Computed values

Q: What does HSE06 hybrid DFT give for a near-interface V_O–F defect in the o-Hf0.5Zr0.5O2(100)/a-SiO2 stack (in orthorhombic Hf0.5Zr0.5O2, 1.8 Å from interface 1) (remark: one site in one model; this method missed its lab check)?
A: The isotropic part of the 91Zr hyperfine tensor at the atom with the largest spin, charge state 0 is 60.8 MHz.